Simulation summary

Task: estimate the LDA result for Hf3Cu4SiGe (P-6) (remark: doubtful: it includes the strain energy of another functional's geometry).
Answer: energy of mixing from Hf3Cu4Si2 and Hf3Cu4Ge2 in the P-62m structure -0.858 meV/atom